Calculations on Nb_Hf in monoclinic hafnium dioxide [P21/c, no. 14] (charge -1, spin 1, about C1 symmetry, nucleus: O with 3 Hf at 2.12 to 2.23 Å and 1 Nb at 2.22 Å, 2.22 Å from the atom with the most spin) with r2SCAN on HSE06 geometries (remark: in a test radical the isotropic part was over 25% off the all-electron value) yield an a_iso(¹⁷O) of -2.24 MHz and an axial component of the ¹⁷O hyperfine tensor, (A∥ − A_iso)/2 of -2.17 MHz.
With r2SCAN on HSE06 geometries, we obtain for the (V_O + V_O) complex in α-quartz silicon dioxide [P3221, no. 154] (charge -1, spin 1/2, about C2 symmetry, nucleus: O with 2 Si at 1.61 to 1.67 Å, 3.61 Å from the atom with the most spin, mean of 2 alike) (remark: in a test radical the isotropic part was over 25% off the all-electron value) an a_iso(¹⁷O) of -3.98 MHz and an axial component of the ¹⁷O hyperfine tensor, (A∥ − A_iso)/2 of -0.90 MHz.